DFT results

derived from HSE06, and from the study of doping limits (r2SCAN+rVV10, against HSE06's band edges) predicts that K₃BP₂ (space group C2/c, monoclinic) has an energy difference between the n-type and p-type doping limits of 2.56 eV.
DFT-r2SCAN gives Ta₄GaC₃ (space group P6₃/mmc, hexagonal) a crystallographic density Dx of 13.58 g/cc, an energy relative to competing phases of -8 meV per atom, a cohesive energy of the solid of 7.85 eV atom⁻¹ and a N(EF) of 0.30 per eV per atom.
DFT-PBEsol gives ThNi₂ (space group P6/mmm, hexagonal) an E_form of -0.40 eV atom⁻¹.
DFT-r2SCAN gives CaTaO₂N (space group Pmc2₁, orthorhombic) a shear modulus G of 106 GPa and a Young's modulus E of 263 GPa.